First-principles data

At the r2SCAN level, Pd4AuNiSn4 (Pm, #6) shows a mean distance between the nickel site and the 11 closest atoms of 2.829 angstrom.